Calculated properties

formula & symmetry & functional & remark & ΔE$_{mix}$ vs. P4/nmm WO$_{3}$ and P4/nmm WS$_{3}$ [meV per atom] \\
\hline
WS2O & Cmme & HSE06 hybrid DFT & doubtful: it relaxed to a cell whose proportions differ from the given one's by over 8% & -14.46 \\
W$_{2}$SO$_{5}$ & P4mm, no. 99 & r2SCAN meta-GGA & doubtful: the cell and its end members may not have kept one structure & 23.64 \\